First-principles data

surface of dried amorphous SiO$_{2}$, with exposed Si atoms under strain and 1.4 free OH per square nanometre, Cl atom (bonded to Si of the surface) of reacted HfCl4 (split into Cl3Hf (on O) and Cl (on Si)), surface coverage 0.69 nm⁻² by r²SCAN+rVV10 (remark: one small patch, and a learned potential made the glass; the surface is metastable, as it has a lower form; other products may be lower) => adsorbate–substrate bond distance d(Cl–Si) 2.03 Å, vertical offset Δz from the highest non-H atom of the pre-adsorption surface 0.3 Å